DFT results

## a-Mg70Zn27Au3
r²SCAN results
remark: a learned potential made the glass
harmonic cV at 500 K: 0.602 J/(g K)
harmonic cV at 600 K: 0.606 J/(g K)

## a-Co70W14B16
r²SCAN results
remark: a learned potential made the glass
harmonic cV at 500 K: 0.345 J/(g K)
harmonic cV at 600 K: 0.350 J/(g K)

## melt-quenched amorphous 78ZnO·22SnO2
r2SCAN+rVV10 results
remark: a learned potential made the glass
harmonic cV at 100 K: 0.211 J/(g K)
harmonic cV at 150 K: 0.302 J/(g K)
harmonic cV at 200 K: 0.370 J/(g K)
harmonic cV at 250 K: 0.420 J/(g K)
harmonic cV at 300 K: 0.455 J/(g K)
harmonic cV at 400 K: 0.499 J/(g K)

## a-Fe52Co30Hf18
r²SCAN results
remark: a learned potential made the glass
harmonic cV at 500 K: 0.308 J/(g K)
harmonic cV at 600 K: 0.311 J/(g K)

## a-Ta62Ni7Si23B8
r²SCAN results
remark: a learned potential made the glass
harmonic cV at 500 K: 0.193 J/(g K)
harmonic cV at 600 K: 0.196 J/(g K)

## melt-quenched amorphous Ge29Sb20Te51
r2SCAN+rVV10 results
remark: a learned potential made the glass
harmonic cV at 500 K: 0.223 J/(g K)
harmonic cV at 600 K: 0.224 J/(g K)

## melt-quenched amorphous 47.9TiO2·19.8Al2O3·32.3HfO2
r2SCAN+rVV10 results
remark: a learned potential made the glass
harmonic cV at 100 K: 0.166 J/(g K)
harmonic cV at 150 K: 0.269 J/(g K)
harmonic cV at 200 K: 0.355 J/(g K)
harmonic cV at 250 K: 0.422 J/(g K)
harmonic cV at 300 K: 0.473 J/(g K)
harmonic cV at 400 K: 0.540 J/(g K)

## amorphous In11Te89
r2SCAN+rVV10 results
remark: a learned potential made the glass
harmonic cV at 100 K: 0.169 J/(g K)
harmonic cV at 150 K: 0.184 J/(g K)
harmonic cV at 200 K: 0.189 J/(g K)
harmonic cV at 250 K: 0.192 J/(g K)
harmonic cV at 300 K: 0.194 J/(g K)
harmonic cV at 400 K: 0.196 J/(g K)